Cu₇Ge(111) slab [Fm3̄m] by r2SCAN → r²SCAN ΔE_ads(F) -0.401 eV
Ga₂SSe₂ [Imm2] by HSE06 → calculated smallest valence-to-conduction band separation at the same k-point 2.48 eV, calculated band gap with SOC 2.44 eV